DFT results

At the HISS level, the V-Fe compound V$_2$Fe (space group P$\bar{3}$m1) (at 5 gigapascals) shows a volume per atom of 11.5 Å3/atom.
At the HSE06+D3(BJ) level, titanium tantalum tin selenide (TiTaSnSe$_6$) (space group P3m1) shows a volume per atom of 21.7 Å3/atom.
At the DFT-PBEsol level, TlSe-type InGaTe$_2$ (at 4 gigapascals) shows a volume per atom of 25.4 Å3/atom.
According to DFT (r2SCAN), In2Al2P3Sb (space group Cm) has a volume per atom of 25.0 Å3/atom.